| crystal | symmetry | functional | result |
|---|---|---|---|
| Ge5TeSe4 | C2/m | HSE06 | calculated min. direct gap 0.34 eV |
| Hf2SnN MAX phase | P6_3/mmc, #194 | r2SCAN | shear modulus 84 GPa; modulus of elasticity 216 GPa |